Calculated properties

## adsorbed platinum cluster of 5 atoms on the clean Ti-terminated TiN(111) surface, minimum-energy surface-parallel geometry
GGA-PBEsol results
remark: includes a change of the slab's own moment; the slab's magnetism may be an artefact
min. d(Pt–Pt), intracluster: 2.86 Å
closest contact with a surface Ti atom: 2.44 Å
net Bader charge of the cluster: -4.77 e
Σm_Hirshfeld over the cluster atoms (spin only): 0.0 μB
E_adh, frozen free-cluster reference (positive = bound): 28.60 eV

## 5-atom platinum nucleus on the clean AlN(10-10) surface, lowest-energy 3D or upright configuration
r²SCAN+rVV10 results
min. d(Pt–Pt), intracluster: 2.49 Å
closest contact with a surface N atom: 1.98 Å
net Bader charge of the cluster: -1.44 e
Σm_Hirshfeld over the cluster atoms (spin only): 1.7 μB
E_adh, frozen free-cluster reference (positive = bound): 12.00 eV

## platinum cluster (n = 4) on a bare alpha-phase Al2O3(0001) substrate, minimum-energy surface-parallel geometry
r²SCAN+rVV10 results
remark: the flat form isn't level
min. d(Pt–Pt), intracluster: 2.46 Å
closest contact with a surface O atom: 2.13 Å
net Bader charge of the cluster: -0.59 e
Σm_Hirshfeld over the cluster atoms (spin only): 0.0 μB
E_adh, frozen free-cluster reference (positive = bound): 5.97 eV

## supported Pt_6 cluster on bare θ-TaN(0001), Ta-terminated, minimum-energy surface-parallel geometry
GGA-PBEsol results
min. d(Pt–Pt), intracluster: 2.82 Å
closest contact with a surface Ta atom: 2.54 Å
net Bader charge of the cluster: -4.52 e
Σm_Hirshfeld over the cluster atoms (spin only): 0.0 μB
E_adh, frozen free-cluster reference (positive = bound): 28.52 eV

## 2-atom Pt cluster on bare NiSi(010), in the setting Pnma, whose b is the shortest axis, lowest-energy motif found, surface reactions not excluded
r²SCAN+rVV10 results
remark: may include a change of the surface itself; it reacts with the surface, and a lower structure may well be missing; the thin slab distorts; the surface is metastable, as it has a lower form
min. d(Pt–Pt), intracluster: 2.95 Å
closest contact with a surface Si atom: 2.31 Å
net Bader charge of the cluster: -2.21 e
Σm_Hirshfeld over the cluster atoms (spin only): 0.0 μB
E_adh, frozen free-cluster reference (positive = bound): 12.39 eV

## Pt cluster with 3 atoms on Ru(0001), minimum-energy surface-parallel geometry
r²SCAN+rVV10 results
min. d(Pt–Pt), intracluster: 2.60 Å
closest contact with a surface Ru atom: 2.51 Å
net Bader charge of the cluster: -0.97 e
Σm_Hirshfeld over the cluster atoms (spin only): 0.0 μB
E_adh, frozen free-cluster reference (positive = bound): 12.01 eV

## a 3-atom Pt cluster on Ag(111), lowest heaped or upright form
r²SCAN+rVV10 results
min. d(Pt–Pt), intracluster: 2.46 Å
closest contact with a surface Ag atom: 2.63 Å
net Bader charge of the cluster: -0.58 e
Σm_Hirshfeld over the cluster atoms (spin only): 1.1 μB
E_adh, frozen free-cluster reference (positive = bound): 5.29 eV

## Pt cluster with 6 atoms on Ti(0001), minimum-energy surface-parallel geometry
GGA-PBEsol results
remark: the program warned about an electronic state; the slab's magnetism may be an artefact
min. d(Pt–Pt), intracluster: 2.72 Å
closest contact with a surface Ti atom: 2.42 Å
Σm_Hirshfeld over the cluster atoms (spin only): 0.0 μB
E_adh, frozen free-cluster reference (positive = bound): 32.29 eV

## a 6-atom Pt cluster on monolayer h-BN, lowest flat-lying form
r²SCAN+rVV10 results
remark: the program warned about an electronic state; the flat form isn't level
min. d(Pt–Pt), intracluster: 2.43 Å
closest contact with a surface B atom: 2.36 Å
net Bader charge of the cluster: -0.08 e
Σm_Hirshfeld over the cluster atoms (spin only): 4.0 μB
E_adh, frozen free-cluster reference (positive = bound): 1.62 eV

## Pt cluster with 4 atoms on Ta(110), minimum-energy surface-parallel geometry
r²SCAN+rVV10 results
min. d(Pt–Pt), intracluster: 2.80 Å
closest contact with a surface Ta atom: 2.54 Å
net Bader charge of the cluster: -3.70 e
Σm_Hirshfeld over the cluster atoms (spin only): 0.0 μB
E_adh, frozen free-cluster reference (positive = bound): 24.27 eV

## Pt_2/W2N(001), tetragonal β-Mo2N prototype, unterminated, minimum-energy surface-parallel geometry
GGA-PBEsol results
remark: the surface is metastable, as it has a lower form
min. d(Pt–Pt), intracluster: 2.88 Å
closest contact with a surface N atom: 2.01 Å
net Bader charge of the cluster: -1.21 e
Σm_Hirshfeld over the cluster atoms (spin only): 0.0 μB
E_adh, frozen free-cluster reference (positive = bound): 9.79 eV

## Pt_3 cluster adsorbed on a freestanding MoS2 monolayer with a top-side S vacancy concentration of 1/16, lowest-energy 3D or upright configuration
r²SCAN+rVV10 results
min. d(Pt–Pt), intracluster: 2.44 Å
closest contact with a surface S atom: 2.21 Å
net Bader charge of the cluster: -0.35 e
Σm_Hirshfeld over the cluster atoms (spin only): 0.0 μB
E_adh, frozen free-cluster reference (positive = bound): 5.73 eV

## Pt cluster with 4 atoms on Al(111), minimum-energy surface-parallel geometry
r²SCAN+rVV10 results
min. d(Pt–Pt), intracluster: 2.70 Å
closest contact with a surface Al atom: 2.34 Å
Σm_Hirshfeld over the cluster atoms (spin only): 0.0 μB
E_adh, frozen free-cluster reference (positive = bound): 18.49 eV